Computed values

rev-vdW-DF2 predicts that isolated cesium adatom on an unsupported 2H-WSe₂ monolayer has a favoured charge state q for EF in the middle of the gap of 1 e.

rev-vdW-DF2 predicts that gallium atom replacing molybdenum in a free-standing 2H-MoSe₂ monolayer has a favoured charge state q for EF in the middle of the gap of 0.00 e.

r²SCAN+rVV10 gives Te-substitutional S in freestanding ML GaTe a favoured charge state q for EF in the middle of the gap of 0.00 e.

r²SCAN+rVV10 gives free-standing puckered SnSe ML with F at one Se site a favoured charge state q for EF in the middle of the gap of 1 e.